Simulation summary

crystal & space group & system & method & density of electronic states g(E) within roughly 0.2 eV on either side of the Fermi level [states/eV per atom] \\
\hline
Ti5Rh4Pd & P4/mmm & (101) surface, 11.5 Å film & DFT-LDA & 1.008 \\